Calculated properties

Au5Ir3 (P4/mmm, No. 123) by DFT-PBEsol -> mean atomic volume 15.8 Å³/atom